Calculated properties

1. HfCp(NMe2)3 adsorbed on bare β-Ga2O3(010), intact molecule, surface coverage 0.73 nm^-2: r2SCAN+rVV10 (remark: partly dissociated, with a bond stretched by over 18%; the surface is metastable, as it has a lower form; a bond of the surface opens) largest change in Hf–C bond distance upon adsorption 1.712 Å, largest change in Hf–N bond distance upon adsorption 0.462 Å, largest change in C–N bond distance upon adsorption 0.051 Å